wurtzite GaN with Ca on 8.33% of the cation sites and Si on 8.33% of the cation sites, (0001) film at 0% biaxial strain, one quasi-random Ga40Ca4Si4N48 cell
functional: DFT (LDA)
remark: not checked against measurements
squared thickness-mode coupling factor k_t²: 2.0 %

amorphous In-Ga-Zn oxide (In:Ga:Zn = 4:1:1), O atom (neighbours In at 2.13 Å (which has 5 O), In at 2.16 Å (5 O), In at 2.29 Å (6 O), In at 2.49 Å (6 O); 3.67 Å from the defect) at an O vacancy holding one H (charge +1; as H on metal; the missing O was bonded to 3 In; nearest metals In at 2.1 Å, In at 2.2 Å, In at 2.9 Å, In at 3.7 Å and In at 3.7 Å)
functional: DFT (r2SCAN)
remark: such values missed their lab check; a learned potential made the glass
¹⁷O quadrupolar coupling constant C_Q: -1.93 MHz
asymmetry parameter of the nuclear quadrupole interaction: 0.29

monoclinic HfO<sub>2</sub> in P2<sub>1</sub>/c, No. 14, N–Ti complex (N<sub>i</sub>–Ti<sub>Hf</sub>), net spin 0 μB at charge -1 and 1 μB at charge -2, in a metastable form at charge -1
functional: DFT (r2SCAN)
remark: one charge is never the lowest (negative U); the host also self-traps holes; such values missed their lab check
PL FWHM (0 K, hole capture, initial charge -2): 0.50 eV

gas-phase ligand exchange between PtCl2(CO)2 and SiF4 to form PtClF(CO)2 and SiClF3
functional: transition-state theory with Eckart tunneling on PBE0-D3(BJ)//ωB97X-D3(BJ)
remark: not checked against measurements
log10(k<sub>∞</sub>/cm³ molecule⁻¹ s⁻¹) at 100 °C: -33.9
log10(k<sub>∞</sub>/cm³ molecule⁻¹ s⁻¹) at 200 °C: -29.8
log10(k<sub>∞</sub>/cm³ molecule⁻¹ s⁻¹) at 300 °C: -27.2
log10(k<sub>∞</sub>/cm³ molecule⁻¹ s⁻¹) at 400 °C: -25.3

vacancy on the Ga site near the interface of SiO<sub>2</sub> on both polar surfaces of GaN, 3.9 Å into the GaN from interface 2, the N face, (000-1), of GaN against SiO2, at a site bonded to 4 N
functional: HISS
remark: one site in one model; the defect moves or rebonds away from this site; not converged with the cell's size; the same calculation in HSE06 missed its lab check
effective correlation energy U for defect charge q = +1: -1.61 eV

ScAl<sub>7</sub>N<sub>8</sub> in Cm, No. 8, Pb atom occupying an Al lattice site (Pb<sub>Al</sub>), an ordered alloy, on the 2a site with 4 N neighbours at a mean 1.91 Å
functional: r2SCAN with HSE06 band edges
remark: this method missed its lab check
q<sub>max</sub> (stable charge states): 1 e

amorphous Ga-Zn-O with Ga:Zn = 1:5, Zn atom (bonded to 4 O; 3.28 Å from the defect) at interstitial H (charge +1; as a hydroxyl; nearest metals Zn at 2.3 Å, Zn at 2.5 Å, Zn at 2.5 Å, Zn at 2.6 Å and Zn at 2.7 Å)
functional: DFT (r2SCAN)
remark: such values missed their lab check; a learned potential made the glass
⁶⁷Zn NQCC (C_Q): 24.2 MHz
asymmetry parameter of the nuclear quadrupole interaction: 0.73

gas-phase ligand-exchange TS for SiHCl<sub>3</sub> + Ga(CH<sub>3</sub>)<sub>3</sub> → SiCl<sub>3</sub>CH<sub>3</sub> + GaH(CH<sub>3</sub>)<sub>2</sub>, singlet path
functional: ωB97X-D3(BJ)
abs(ν<sub>imag</sub>): 46 cm-1
length of the additional Si-Ga bond between the two reactants: 2.70 Å
Mayer bond order for the additional inter-reactant Si-Ga bond: 0.25
overall charge on the first reactant's atoms by Hirshfeld (stockholder) partitioning: -0.24 e